Simulation summary

crystal & space group & theory & remark & energy relative to the composition-weighted average of SrZrO3 and SrPbO3 in their Pnma forms [meV/atom] \\
\hline
Sr2ZrPbO6 & P21/c, #14 & rSCAN & doubtful: it includes the strain energy of another functional's geometry & 0.294 \\